Co3Ga2SnGe [C2/c, No. 15], ferromagnetically ordered by r2SCAN meta-GGA -> density of states within about 0.4 eV of the Fermi energy 0.429 states/eV per atom, spin polarization near E_F -8.90 %, max. atomic spin moment m_s 0.894 Bohr magnetons
TiPtSe4 [P-3m1] by BEEF-vdW -> density of states within about 0.4 eV of the Fermi energy 0.335 states/eV per atom
TaW3S5Se3 [Cm, No. 8] by vdW-DF-cx -> density of states within about 0.4 eV of the Fermi energy 0.259 states/eV per atom
Ti2HfMoSe8 [Cm, No. 8] by rVV10 -> density of states within about 0.4 eV of the Fermi energy 0.550 states/eV per atom
Ag2CuNTe4 [P-42c, No. 112] by OFR2 -> density of states within about 0.4 eV of the Fermi energy 0.501 states/eV per atom
orthorhombic Ni2Si, +2% axial strain in the [010] direction by r2SCAN meta-GGA -> density of states within about 0.4 eV of the Fermi energy 0.406 states/eV per atom, energy relative to the unstrained structure 3.277 meV atom⁻¹, axial stress under uniaxial loading (tensile positive) 4.875 GPa
W6Cu7 [R-3m, No. 166], +3% axial strain in the [1-100] direction by HSE06 hybrid DFT -> density of states within about 0.4 eV of the Fermi energy 0.448 states/eV per atom
Mn2Ge4SeTe5 [C2/m, No. 12] by r2SCAN meta-GGA (remark: not the ground state) -> density of states within about 0.4 eV of the Fermi energy 0.161 states/eV per atom, spin polarization near E_F -5.22 %, max. atomic spin moment m_s 4.356 Bohr magnetons
Ti2TaMoC3 [P1, No. 1] by DFT (PBEsol) -> density of states within about 0.4 eV of the Fermi energy 0.409 states/eV per atom, relative energy taking the P-1 atomic ordering with 80% unlike-species pairs as zero -4.577 meV atom⁻¹
La2CoPt3Ge4 [P-4m2, No. 115], ferromagnetically ordered by v2-sregTM -> density of states within about 0.4 eV of the Fermi energy 0.496 states/eV per atom, spin polarization near E_F 2.79 %, max. atomic spin moment m_s 1.166 Bohr magnetons
Ir3RuO8 [Immm, No. 71], +3% strain along the [100] axis, no transverse cell relaxation by r2SCAN meta-GGA -> density of states within about 0.4 eV of the Fermi energy 0.474 states/eV per atom, axial stress under uniaxial loading (tensile positive) 18.45 GPa
Ti6NbAl5 [P2/m], at 12 GPa by EV93 -> density of states within about 0.4 eV of the Fermi energy 0.753 states/eV per atom
Pd20AgAu3 [I4/mmm] by HSEsol -> density of states within about 0.4 eV of the Fermi energy 0.973 states/eV per atom
RuAg7 [I4/mmm, No. 139] by r2SCAN meta-GGA -> density of states within about 0.4 eV of the Fermi energy 0.454 states/eV per atom, Hill-averaged shear modulus G_H 32.62 GPa, Hill-averaged Young's modulus 89.05 GPa, ω_max(Γ) of the simulation cell 179.6 cm^-1, max. atomic spin moment m_s 1.711 Bohr magnetons, VRH Poisson's ratio 0.365
VWRu2Ni4Si10 [C2] by AM05 -> density of states within about 0.4 eV of the Fermi energy 0.326 states/eV per atom
Pd2AuSn [Pmmm, No. 47] by r2SCAN meta-GGA -> density of states within about 0.4 eV of the Fermi energy 0.480 states/eV per atom
WNbSeTe3 [P3m1] by r2SCAN+rVV10 -> density of states within about 0.4 eV of the Fermi energy 0.461 states/eV per atom
ZrTiIr4Cu2 [P4/mmm, No. 123], 6 GPa by DFT (PBEsol) -> density of states within about 0.4 eV of the Fermi energy 0.695 states/eV per atom
FeNi2B [Pnma], +1.5% biaxial strain in the (001) plane by TM -> density of states within about 0.4 eV of the Fermi energy 0.702 states/eV per atom, spin polarization near E_F -45.70 %, max. atomic spin moment m_s 2.461 Bohr magnetons
VS2 [P6_3/mmc, No. 194] by mBEEF (remark: doubtful: a missing or small moment may come from starting with too little spin, or none) -> density of states within about 0.4 eV of the Fermi energy 0.661 states/eV per atom
CaCu2O3 [Pmmn, No. 59], biaxial ε_∥ = -0.5%, (001) plane by HSE06 hybrid DFT -> density of states within about 0.4 eV of the Fermi energy 0.198 states/eV per atom, energy relative to the unstrained structure 0.352 meV atom⁻¹, mean in-plane stress (negative in compression) -0.972 GPa
HfTi3N2 [Imma, No. 74] by r2SCAN meta-GGA -> density of states within about 0.4 eV of the Fermi energy 0.456 states/eV per atom
MoCrSb4 [Cm, No. 8], (001) plane strained biaxially by +2.4%, remaining dimensions unchanged by r2SCAN meta-GGA -> density of states within about 0.4 eV of the Fermi energy 0.444 states/eV per atom, max. atomic spin moment m_s 3.307 Bohr magnetons, energy relative to the unstrained structure 14.16 meV atom⁻¹, mean in-plane stress (negative in compression) 4.017 GPa
CaCdTi4O8 [Amm2, No. 38] by GFN1-xTB (tight binding) -> density of states within about 0.4 eV of the Fermi energy 1.098 states/eV per atom